Simulation summary

Calculations on a substitutional Si impurity at the Al site complexed with a substitutional N impurity at the O site in sapphire (Al₂O₃) with DFT-HSE06 (remark: N_O–Si_Al(+4) may not be converged) yield an ε(4+/3+) − E_v of 0.50 eV and an E_c − ε(4+/3+) of 7.61 eV.

With r2SCAN with HSE06 band edges, we obtain for a substitutional N impurity at the Te site in Be₂TeSe [I4̄2d] an ε(0/-) − E_v of 0.10 eV and an E_c − ε(0/-) of 2.86 eV.